First-principles data

- YSc4GaN6 (space group P2/m, monoclinic), +4.5% uniaxial strain along [100]: r2SCAN meta-GGA length of lattice vector a 5.814 Å, cell length b 3.176 Å, unit-cell edge length c 7.853 Å, mass density 4.841 g/cm^3, nearest-neighbor distance averaged over all atoms 2.222 Å, shortest center-to-vertex distance in the N coordination polyhedron 2.182 Å
- Rb3RhH6 (space group Fm-3m), at 3 GPa: r2SCAN meta-GGA length of lattice vector a 8.423 Å, mass density 4.061 g/cm^3, nearest-neighbor distance averaged over all atoms 2.014 Å